DFT results

Heusler Co2MnGa (Fm-3m), -0.8% uniaxial strain along [110] by HSE06 hybrid DFT (remark: doubtful) → lowest optical phonon at the zone centre (negative if imaginary) 179.8 cm⁻¹
IrPtCuAl (Pmmm) by optB88-vdW → lowest optical phonon at the zone centre (negative if imaginary) 70.17 cm⁻¹
Ga2In2N3As (Cm) by DFT (PBEsol) → lowest optical phonon at the zone centre (negative if imaginary) 30.45 cm⁻¹
caesium hexafluorobromate (R-3m) by SG4 → lowest optical phonon at the zone centre (negative if imaginary) 14.48 cm⁻¹